Experimentally, CuAs2O4 (P42/mbc) has a refractive index of 1.9 (trippkeite, at 589 nm, in the basal plane). Calculations on trippkeite (copper(II) metaarsenite) with HSE06 yield an electronic dielectric constant of 3.58, a refr. index of 1.89, an optical birefringence of 0.201, a below-gap reflectance of 0.095 and an electronic polarizability αe of 11.5 Å³ per formula unit.

With HSE06+SOC, we obtain for hole transport in orthorhombic Ca2BiIrO8 (space group Cmmm) a largest ratio of power factor to scattering time at room temperature of 15 ×10¹⁰ W/(m K² s), a largest ratio of power factor to scattering time at 600 K of 30 ×10¹⁰ W/(m K² s) and a largest ratio of power factor to scattering time at 900 K of 38 ×10¹⁰ W/(m K² s).

With HSE06+SOC, we obtain for orthorhombic Cu2CdGeTe2S2 (space group Fmm2) a σ/τ (undoped, 600 K) of 0.0036 ×10¹⁸ per Ω m s and a σ/τ (undoped, 900 K) of 0.078 ×10¹⁸ per Ω m s.

Calculations on hole transport in trigonal MgCd2O3 (space group P-3m1) with r2SCAN+SOC (remark: The undoped crystal's own electrons and holes change the coefficient by 10 μV/K or more up to 10¹⁸ per cm³ at 900 K, and the second set's often at heavier doping and lower temperature too. Those values hang on the gap, and on giving electrons and holes the same relaxation time. r2SCAN usually makes a gap too narrow. HSE06 gives these bands a gap of 2.08 eV) yield a thermopower at 600 K for a doping level of 1e+18 cm⁻³ of 854 uV/K, a thermopower at 600 K for a doping level of 1e+19 cm⁻³ of 656 uV/K, a thermopower at 600 K for a doping level of 1e+20 cm⁻³ of 457 uV/K and a thermopower at 600 K for a doping level of 1e+21 cm⁻³ of 260 uV/K.

With r²SCAN, we obtain for tetragonal TmBi2O4Cl (space group P4/mmm) (absolute temperature 600 K) a κL ∥ a (within one 100 nm grain) of 3.7 W m-1 K-1, a b-axis κph within one 100 nm crystallite of 3.7 W m-1 K-1 and a lattice thermal conductivity κL of an individual 100 nm crystallite along the c axis of 0.58 W m-1 K-1.

With r2SCAN+U, we obtain for monoclinic MnNbO4 (space group C2/m) (absolute temperature 600 K) a median free path of the heat carriers of 14 nm, a median velocity of the phonons responsible for heat conduction of 3.0 km/s and a thermal-conductivity-weighted median phonon lifetime of 3.9 ps.

Calculations on electrons in the conduction band of monoclinic CaAu2F12 (space group C2) with HSE06+SOC (remark: The electrons are so heavy that they may hop rather than move in bands, which the calculation assumes) yield a thermopower at room temperature for a doping level of 1e+18 cm⁻³ of -730 uV/K, a thermopower at room temperature for a doping level of 1e+19 cm⁻³ of -532 uV/K, a thermopower at room temperature for a doping level of 1e+20 cm⁻³ of -335 uV/K and a thermopower at room temperature for a doping level of 1e+21 cm⁻³ of -147 uV/K.

With r2SCAN+SOC, we obtain for trigonal W2MoTe4Se2 (space group P3m1) (remark: The undoped crystal's own electrons and holes change the coefficient by 10 μV/K or more up to 10¹⁸ per cm³ at 300 K, up to 10¹⁹ at 600 K and up to 10²⁰ at 900 K, and the second set's often at heavier doping and lower temperature too. Those values, of which some even have their sign reversed, hang on the gap, and on giving electrons and holes the same relaxation time. r2SCAN usually makes a gap too narrow. HSE06 gives these bands a gap of 0.38 eV) an intrinsic carrier concentration ni at room temperature of 3.3e+17 cm^-3, an intrinsic carrier concentration ni at T = 600 K of 5.8e+18 cm^-3 and an intrinsic carrier concentration ni at T = 900 K of 2e+19 cm^-3.

With r2SCAN+SOC, we obtain for electrons in SrNb2V2O11 (space group Cm) a thermopower at 900 K for a doping level of 1e+18 cm⁻³ of -757 uV/K, a thermopower at 900 K for a doping level of 1e+19 cm⁻³ of -559 uV/K, a thermopower at 900 K for a doping level of 1e+20 cm⁻³ of -364 uV/K and a thermopower at 900 K for a doping level of 1e+21 cm⁻³ of -186 uV/K.

With r²SCAN, we obtain for andalusite (Al2SiO5) (absolute temperature 600 K) a median free path of the heat carriers of 21 nm, a median velocity of the phonons responsible for heat conduction of 5.0 km/s and a thermal-conductivity-weighted median phonon lifetime of 3.5 ps.

With r2SCAN+U, we obtain for cubic K2NaMoF6 (space group Fm-3m) (remark: has imaginary modes) a frequency of the most unstable phonon mode of -76 cm^-1, a largest phonon frequency in the Brillouin zone of 564 cm^-1 and a highest zone-centre LO frequency of 563 cm^-1.

With r2SCAN+SOC, we obtain for La2GeI2 (space group R-3m) (remark: The undoped crystal's own electrons and holes change the coefficient by 10 μV/K or more up to 10¹⁹ per cm³ at 600 K and up to 10²⁰ at 900 K, and the second set's often at heavier doping and lower temperature too. Those values, of which some even have their sign reversed, hang on the gap, and on giving electrons and holes the same relaxation time. r2SCAN usually makes a gap too narrow. HSE06 gives these bands a gap of 0.60 eV) an intrinsic carrier concentration ni at room temperature of 2.7e+15 cm^-3, an intrinsic carrier concentration ni at T = 600 K of 1.7e+18 cm^-3 and an intrinsic carrier concentration ni at T = 900 K of 1.9e+19 cm^-3.

Calculations on rhombohedral Y6RuO12 (space group R-3) (absolute temperature 600 K) with r²SCAN yield a cutoff frequency for 50% of the phonon heat transport in 100 nm grains of 69 cm^-1 and a cutoff frequency for 90% of the phonon heat transport in 100 nm grains of 288 cm^-1.

Calculations on monoclinic ZnSnSbP (space group Cc) with r2SCAN+rVV10 and r2SCAN yield a C46 of -0.6 GPa.

With r²SCAN, we obtain for monoclinic Cu2ZnGeTe2S2 (space group C2) a frequency of the strongest IR mode of 328 cm^-1, a band strength A of the most intense IR absorption of 345 km/mol, a sum of IR intensities of 1567 km/mol and an ωLO,max of 341 cm^-1.

With r2SCAN and r2SCAN+rVV10, we obtain for tetragonal NaGaTe2 (space group I4/mcm) an ωLO,max of 218 cm^-1.